First-principles data

formula	space group	case	theory	remark	result	measured
wurtzite AsB	-	-	DFT (PBE)	-	computed largest energy gap near the Fermi level 1.145 eV; computed energy gap between occupied and unoccupied states 1.145 eV	AsB (cubic, F-43m): band gap = 1.81 eV
BaCd2Sb2	-	(10-11)-oriented slab, film thickness ~7 Å, plane indexed on the ordered lattice, Sr replacing the outermost Ba atoms	DFT (PBEsol)	-	CBM depth below vacuum 3.5 eV	-
GeNi4Si3	No. 6	-	DFT (PBE)	-	near-Fermi-level density of states (DOS, window half-width ≈ 0.4 eV) 0.281 states/eV per atom	-
Mg3O4Zn	No. 221	neutral magnesium monovacancy, 32-atom cell, μi = μi(pure element)	PBE+D3(BJ)	doubtful: it includes the strain energy of another functional's geometry	formation energy E_f 7.7 eV	-
B20 OsSi	-	neutral osmium monovacancy, supercell of 32 atoms	DFT (PBE)	-	computed largest energy gap near the Fermi level 0.341 eV; computed energy gap between occupied and unoccupied states 0.000 eV	undoped OsSi (cubic FeSi type, P213): band gap = 0.34 eV (300 K)
Y2ScAlN4	P2/m	-	RPBE	-	computed largest energy gap near the Fermi level 0.327 eV; computed energy gap between occupied and unoccupied states 0.327 eV	-
CFeSe3	No. 167	boron dopant on a carbon site, 1/6 substitution	DFT (PBEsol)	-	near-Fermi-level density of states (DOS, window half-width ≈ 0.4 eV) 0.553 states/eV per atom; spin polarisation of the electronic states near the Fermi level 12.11 %; total spin moment ms of the cell 8.341 μ_B; maximum local spin moment 1.382 μ_B	-
HfTiN2	P4/mmm	(110) surface, 6.6 Å film	DFT (PBEsol)	-	workfunction 2.5 eV	-
InN2Sc(11-20) surface	No. 156	7.1 Å slab	DFT-LDA	-	CBM depth below vacuum 3.3 eV	-
Pt2Th	No. 227	-	r2SCAN meta-GGA	-	a 7.800 angstrom	-
ZnZr2	No. 139	-	DFT (PBE)	-	formation enthalpy -0.2 eV/atom	-
C3NbTaTi	No. 156	vanadium dopant on a tantalum site, 1/4 substitution	r2SCAN meta-GGA	-	ΔE_sub 0.6 eV	-
LaPt2Si2(110) surface	No. 129	8.5 Å slab	r2SCAN+SOC	-	near-Fermi-level density of states (DOS, window half-width ≈ 0.2 eV) 0.304 states/eV per atom	-
CN5Ti6(010) surface	No. 12	9.0 Å slab	DFT (PBE)	-	workfunction 3.1 eV	-
rock-salt PbSe(110) surface	-	13.2 Å slab	HSE06 hybrid DFT	-	computed Eg (direct) 1.522 eV	bulk PbSe (rocksalt, Fm-3m): smallest direct gap = 0.29 eV (300 K, direct)
Al2AsGaN2(100) surface	No. 119	6.8 Å slab	DFT (PBEsol)	-	workfunction 3.6 eV	-
InGaSe2	R3m	sheet, 1 layer	r2SCAN+D3(BJ)	doubtful	CBM depth below vacuum 4.1 eV	-
willemite-II N4Si3	-	boron dopant on a silicon site, 1/12 substitution	DFT (PBE)	-	total spin moment ms of the cell 0.999 μ_B; maximum local spin moment 0.074 μ_B	-
BrIKRb	No. 160	-	HSE06 hybrid DFT	-	computed largest energy gap near the Fermi level 5.115 eV; computed energy gap between occupied and unoccupied states 5.115 eV	-
Hf2S6Ti	-	two-dimensional crystal	HSE06 hybrid DFT	-	ionization potential (IP) 6.7 eV	-
Co3CuNi2	No. 164	-	PET-OMat-S (machine-learned potential)	-	formation enthalpy 0.0 eV/atom	-
Ge3N4	No. 220	antimony dopant on a germanium site, 1/12 substitution	DFT (PBE)	doubtful: it includes the strain energy of another functional's geometry	ΔE_sub 3.4 eV	-
Au4Pb2As3Sb	Cm	-	RPBE	-	near-Fermi-level density of states (DOS, window half-width ≈ 0.4 eV) 0.383 states/eV per atom	-
IrPt	No. 166	-	DFT-LDA	-	mean atomic volume 14 Å^3/atom	-